Calculated properties

Crystal, Method, log₁₀[ρc/(Ω cm²)]
"C_Si on the film side of the a-Ti0.50(Si,Ge)0.50/Si0.5Ge0.5 contact (wide sample 3, site 7, neighbors: 7 Ti + 2 Ge + 1 Si)", "a tunnelling model on r2SCAN (VASP, relaxed)", -8.96
"Al for Si in plane 2 (site 1, with 4 Si as neighbours) at a contact of amorphous Ti0.50Si0.50 on Si, sample 6", "a tunnelling model on r2SCAN (VASP, unrelaxed)", -9.02
"As dopant occupying Si site 6 in the amorphous Ti0.50Si0.50 contact film on Si (wide sample 3, neighboring atoms: 7 Ti and 2 Si)", a tunnelling model on HSE06 + SOC, -9.25
"substitutional Sb on Ge site 24 (7 Ti neighbors) in the amorphous Ti0.50(Si,Ge)0.50 contact layer on Si0.5Ge0.5 (wide sample 6)", "a tunnelling model on r2SCAN (VASP, relaxed)", -8.82